We ran collision-limit rate theory on ωB97M-V//ωB97X-D3(BJ) on the gas-phase ligand-exchange reaction HfH3Cl + BH3 → HfH4 + BH2Cl (remark: not checked against measurements; no saddle was found, and the real rate may be far lower; the pair may be trapped as a complex) and found that its log10 of an upper limit on the reaction probability per collision at 100 °C in the high-pressure limit is -17.6, its log10 of an upper limit on the reaction probability per collision at 200 °C in the high-pressure limit is -14.0, its log10 of an upper limit on the reaction probability per collision at 300 °C in the high-pressure limit is -11.6 and its log10 of an upper limit on the reaction probability per collision at 400 °C in the high-pressure limit is -9.9.